{"formula": "trigonal Hf2Zr", "sg": "P-3m1", "case": "at 1 GPa", "xc": "PBEsol", "DOS within ~0.2 eV of EF [states/eV per atom]": 0.863}
{"formula": "cubic Pb3SnO", "sg": "Pm-3m", "xc": "PBE", "remark": "doubtful", "DOS within ~0.2 eV of EF [states/eV per atom]": 0.312}
{"formula": "tetragonal Ba2BiTaO6", "sg": "P4/mmm", "case": "at 6 GPa", "xc": "LDA", "DOS within ~0.2 eV of EF [states/eV per atom]": 0.092}
{"formula": "hcp thulium", "case": "+1.5% biaxial strain in the (0001) plane", "xc": "PBE", "remark": "doubtful: the result may have an error that comes from the set-up or the analysis", "DOS within ~0.2 eV of EF [states/eV per atom]": 10.84, "average Fermi velocity [10⁵ m/s]": 0.344, "spin polarization P close to the Fermi level [%]": -91.92}
{"formula": "orthorhombic ordered Hf0.5Ti0.5Ge", "sg": "Pmma", "xc": "optB88-vdW", "DOS within ~0.2 eV of EF [states/eV per atom]": 0.450}
{"formula": "Ti3C2F", "sg": "P-4m2", "xc": "r2SCAN", "DOS within ~0.2 eV of EF [states/eV per atom]": 0.748}
{"formula": "hexagonal TiMoN2", "sg": "P-6m2", "xc": "r2SCAN", "DOS within ~0.2 eV of EF [states/eV per atom]": 0.483}
{"formula": "tetragonal K2ZrWSe6", "sg": "P4/mmm", "xc": "WC", "DOS within ~0.2 eV of EF [states/eV per atom]": 0.483}